Calculated properties

formula & symmetry & system & theory & remark & result \\
\hline
Ti$_{4}$TaGa$_{4}$Al intermetallic & C2/m & +2% uniaxial strain parallel to [001] & SevenNet-l3i5 (machine-learned potential) & - & volume 16.1 Å3/atom \\
Al$_{3}$PAs$_{2}$ & I$\bar{4}$m2 & - & PBEsol & - & E$_{f}$ -0.47 eV/atom \\
Ti2HfCN2 & I4/mmm & - & PBE & - & average DOS within approximately ±0.2 eV of the Fermi level 0.377 states/eV per atom \\
KNa3EuSn6 & P63/mmc & - & PBE+U & - & max. atomic spin moment m$_{s}$ 6.730 μB \\
IrCo$_{3}$GeSi$_{3}$ & R3 & at 2.5 GPa & PW91 & - & volume 11.9 Å3/atom \\
Mg$_{2}$GeTiO$_{6}$ & P4/mmm & - & PBEsol & - & E$_{f}$ -2.22 eV/atom \\
Li4InVO6 & Cm & -0.5% biaxial strain in the (001) plane & GW (G0W0 from PBE) & - & calculated minimum direct energy gap 5.110 eV \\
lanthanum cobalt zirconium oxide (La$_{2}$CoZrO$_{6}$) & P4/mmm & - & PBEsol & - & volume 12.5 Å3/atom \\
PbSnSSe & Amm2 & +0.8% uniaxial strain parallel to [100] & rev-vdW-DF2 & doubtful & average electron effective mass 0.13 m0 \\
Ge$_{5}$Si$_{3}$ & Cm & -1% uniaxial strain parallel to [010] & AM05 & - & energy difference ΔE with respect to the unstrained lattice 1.030 meV atom⁻¹; uniaxial stress (tension positive) -1.480 GPa \\
SnSiO4 & P63 & - & PBEsol & - & average electron effective mass 0.58 m0 \\
AlGa3O6 & Cm & +1% biaxial strain in the (010) plane & PBEsol & - & lattice parameter a 12.27 Å; b-axis length 2.991 Å; c 5.834 Å; density ρ 5.309 g/cc; average nearest-neighbor distance ⟨d$_{NN}$⟩ 1.867 Å; shortest O nearest-neighbour distance 1.842 Å \\